{"compound": "perovskite calcium stannate", "method": "r2SCAN", "Sn s-orbital character of the CBM [%]": 36.9}